Q: What does MS0 give for Au4In2SnSb (Pmm2, orthorhombic) (remark: doubtful: the cell and its end members may not have kept one structure)?
A: The mixing energy relative to Au4In3Sb and Au4Sn3Sb in the Pmm2 structure is 2.702 meV per atom.